Calculated properties

rev-vdW-DF2 predicts that the band of the rock of CH3 bonded to Ga (mixed with the motion of the slab's own bonds; 4 modes per cell) at the reacting site after the step O-SiMe3* + GaMe3 → O-GaMe2* + SiMe4 (earlier: SiMe3(NMe2) binds at O-H and loses NMe2 as HNMe2) on hydroxylated (101) face of α-cristobalite SiO2 with 4.9 OH nm⁻² present as single silanols (slab model with a cell area of 1.6 nm²) (remark: such values missed their lab check in r2SCAN+rVV10; the product may have lower forms; less sure, as it couples to atoms that were held) has an intensity-weighted ⟨ν̃_harm⟩ of 722 cm-1.